Simulation summary

Compound	Symmetry	System	Theory	Remark	Result	experiment
ScMg2	No. 194	(10-10) surface plane, 11.1-Å-thick slab	r2SCAN meta-GGA	-	work function φ 3.5 eV	-
zincblende SiGe	-	(110) surface plane, 7.9 Å thick hydrogen-passivated film	GGA-PBEsol	-	EA 3.4 eV	-
Ti2Zr2NbHfN6	No. 38	-	PET-MAD-S 1.6 (machine-learned potential)	-	formation enthalpy -1.8 eV per atom	-
Pt5S4Se6	P1	neutral Pt vacancy (site 4 of 5), 30-atom cell	MS2	-	N(E) within ~0.4 eV of E_F 0.304 states/eV per atom	-
Ag2O	-	(111) film, about 8 Å thick	SCAN	-	calculated smallest valence-to-conduction band gap at the same k-point 0.835 eV	-
Co2RhRu2	No. 160	(11-20) surface plane, 7.8-Å-thick slab	GGA-PBEsol	doubtful	net magnetization 0.6 μB/atom	-
zinc-blende CdSe	F-43m	(110) surface, 10.8 Å film	HSE06@PBE	-	EA 4.2 eV	CdSe (P63mc): electron affinity 4.95 eV (approximate value)
Bi4Tl2RbCsO8	No. 5	-	GGA-PBEsol	doubtful: it includes the strain energy of another functional's geometry	formation enthalpy -1.2 eV per atom	-
AlGa3P4	No. 38	neutral P vacancy (next to 1 Al and 3 Ga), 32-atom host supercell, chemical potentials taken from the elemental phases	GGA-PBE	-	ΔE_f 3.5 eV	-
InTiO3	No. 161	-	MACE-MPA-0 (machine-learned potential)	-	average volume per atom 12 Å^3/atom	-
face-centered cubic Ru	-	-	PET-OMat-S (machine-learned potential)	-	Voigt–Reuss–Hill shear modulus 165.1 GPa; E_Hill 417.0 GPa; C11 427.5 GPa; C12 225.9 GPa; C44 229.8 GPa; Poisson's ratio from the Hill-averaged bulk and shear moduli 0.263	Ru (P63/mmc): shear modulus 172.7 GPa, Young's modulus 411.88 GPa; Ru (hcp, P63/mmc): Poisson's ratio 0.25
PtSn2ZrSe8	No. 10	2D sheet, 1 layer thick	LAK	-	valence band maximum below the vacuum level 6.1 eV	-
rocksalt AlN	-	(110) surface plane, 15.7-Å-thick slab	PET-MAD-S 1.6 (machine-learned potential)	-	γ_surf 3.4 J/m²	-
CoNi	P4/mmm	(110) surface, 3.5 Å film	LDA (VWN)	doubtful: it includes the strain energy of another functional's geometry	γ_surf 3.0 J/m²	-
C11b Pd2Hf	-	neutral Pd vacancy, biaxial ε_∥ = +2.4% on (001), 27 atoms/cell	revPBE	-	N(E) within ~0.4 eV of E_F 0.545 states/eV per atom	-
Ni2Co2FeAl3	No. 107	neutral Ni vacancy, calculated in a cell of 32 atoms	GGA-PBEsol	-	average outward displacement of the defect's nearest neighbors -0.033 angstrom; maximum atomic displacement in the host lattice 0.099 angstrom	-